First-principles data

Q: What does HSE12s give for Ti6Zn2As (space group P-62m)?
A: The density of states within about 0.2 eV of the Fermi energy is 0.600 states/eV per atom.